DFT results

Crystal & Case & Functional & Remark & Result \\
\hline
layered h-GaN (constrained flat) doped with 8.33 cat.% Mg and with O on 8.33% of the anion sites & zero stress, one Ga$_{44}$Mg$_4$N$_{44}$O$_4$ special quasirandom structure (SQS) & HSE06 on r²SCAN+rVV10 geometries & this method missed its lab check & calculated bandgap (counting any defect levels) 2.76 eV \\
the reaction Ni(EtCp)2* → Ni(cyclo[C(CHCH3)CHCHCHCH])(EtCp)* + H* on Al/Ni-terminated NiAl(110) & - & optB88-vdW//rev-vdW-DF2 & this method puts whole depositions too far uphill & reaction energy relative to isolated adsorbed species, without coadsorbate interactions -0.17 eV \\